First-principles data

r2SCAN meta-GGA gives Zn substituting for Al at the (101)[010] symmetric tilt grain boundary in θ-CuAl2 (substituting for Al 3.5 Å from the boundary plane, one solute atom per 0.92 nm²) (remark: not checked against measurements; a lower structure of the clean boundary exists) an impurity segregation energy with respect to a substitutional lattice site in bulk CuAl₂ (negative if bound) of -0.04 eV.